DFT results

BaPbHf2O6 (space group P4/mmm), -2.4% biaxial strain in the (001) plane, other dimensions held by r2SCAN -> conduction-band effective mass 0.65 mₑ
RbKBrI (space group #123), +2.4% biaxial strain in the (001) plane by PBE+D3 -> conduction-band effective mass 0.37 mₑ
TlAlH4 (space group I4/mcm), +1.5% biaxial strain in the (001) plane by GLLB-SC -> conduction-band effective mass 0.31 mₑ
14H-SiC, +1.5% biaxial strain in the (10-10) plane by PBEsol -> conduction-band effective mass 0.46 mₑ; vs observed: unstrained SiC (α, P63mc): electron mass = 0.6 m_e (averaged effective mass)
Al8P7As (space group Pmm2), +2% uniaxial strain along [010] by PBE -> conduction-band effective mass 0.34 mₑ
AgLi$_7$O$_4$ (space group #10) by PBEsol -> conduction-band effective mass 0.72 mₑ
Ge$_2$SiN$_4$ (space group #9) by PBE -> conduction-band effective mass 0.29 mₑ
O3-NaCoO2 (space group R-3m), +3% uniaxial strain along [1-100] by PBEsol -> conduction-band effective mass 1.10 mₑ
SnO2 (space group I4/m), +1.6% uniaxial strain along [001], other dimensions held by PBE -> conduction-band effective mass 0.29 mₑ; vs observed: unstrained SnO2 (P42/mnm): electron mass = 0.3 m_e (density-of-states)
Li2TaNbO6 (space group R-3) by LDA -> conduction-band effective mass 0.61 mₑ
SnGeSi$_2$O$_8$ (space group #35), -1% biaxial strain in the (001) plane by r2SCAN -> conduction-band effective mass 0.34 mₑ
Li$_2$AsBiO$_6$ (space group #146) by PBEsol -> conduction-band effective mass 0.48 mₑ
PbCaTiZrO6 (space group F-43m) by PBE -> conduction-band effective mass 0.68 mₑ
Li$_3$NbO$_8$ (space group #121) by LDA -> conduction-band effective mass 0.87 mₑ
cubic PbF$_2$ by LDA -> conduction-band effective mass 0.66 mₑ
Pb$_2$SnTi$_3$O$_9$ (space group #164) by PBEsol (remark: doubtful) -> conduction-band effective mass 0.65 mₑ
GeSiN$_2$O (space group #8), +1% uniaxial strain along [100] by PBEsol -> conduction-band effective mass 0.45 mₑ
Zn$_4$GeSiO$_8$ (space group #82), +2% uniaxial strain along [110] by PBE -> conduction-band effective mass 0.29 mₑ
Rb$_2$AgPO$_4$ (space group #11) by PBEsol -> conduction-band effective mass 0.46 mₑ
Ag$_2$InGaS$_4$ (space group #82), +5.4% shear strain between [001] and [100] by mBJ -> conduction-band effective mass 0.25 mₑ
8H-ZnS (space group P63mc) by r2SCAN -> conduction-band effective mass 0.20 mₑ; vs observed: ZnS (hexagonal (C6v)): electron mass = 0.28 m_e (single crystal)
ZrOS (space group #198) by PBEsol -> conduction-band effective mass 0.92 mₑ
CdZnHf$_4$O$_{10}$ (space group #38) by PBEsol -> conduction-band effective mass 0.49 mₑ
Zn6SSe3Te2 (space group P3m1), at 4.5 GPa by GLLB-SC -> conduction-band effective mass 0.14 mₑ